{"formula": "reaction H2* → 2 H* on Ru(0001) precovered with 1.9 dmbd per nm²", "case": "1.59 nm² cell, dmbd: 2,3-dimethylbutadiene", "xc": "RPBE//rev-vdW-DF2", "remark": "an adsorbed state may be short-lived", "activation barrier relative to the adsorbed reactant [eV]": 0.01}
{"formula": "the reaction HCO* → CH* + O* on Si-terminated CoSi2(111)", "xc": "optB88-vdW//rev-vdW-DF2", "remark": "the same calculation in rev-vdW-DF2 missed its lab check", "activation barrier relative to the adsorbed reactant [eV]": 0.96}
{"formula": "reaction Sc(CH3C(O)CHC(CH2)O)(acac)2* → Sc(acac)2* + CH3C(O)CHC(CH2)O* on Al/Sc-terminated Al3Sc(111)", "case": "acac: acetylacetonate", "xc": "RPBE//rev-vdW-DF2", "remark": "the top lies below the separated reactants or products", "activation barrier relative to the adsorbed reactant [eV]": -0.12}
{"formula": "N(CH3)2 ligand loss from Al(N(CH3)2)Br* to give AlBr* and N(CH3)2* on the Al-terminated (110) surface of Al3Ta", "xc": "rev-vdW-DF2", "remark": "this method missed its lab check", "activation barrier relative to the adsorbed reactant [eV]": 1.14}